transition-state theory on ωB97M-V//r2SCAN+rVV10 predicts that (cyclopentadienyl)tris(dimethylamido)hafnium adsorbed on a full inhibitor layer of benzotriazole (bound by benzotriazole + NH2* → C6H4N3* + NH3; 3.4 per nm²) on a-Si3N4 with 4.3 NH2/nm² and 4.3 NH/nm² (1.16 nm² slab cell, gas phase at 10 Pa) (remark: not checked against measurements; one patch of a glass that a learned potential made; the slab has a lower form; with estimated vibrations) has a log10(equilibrium coverage) of the molecularly adsorbed species at 250 °C, as a fraction of sites and with reactions neglected of -7.8.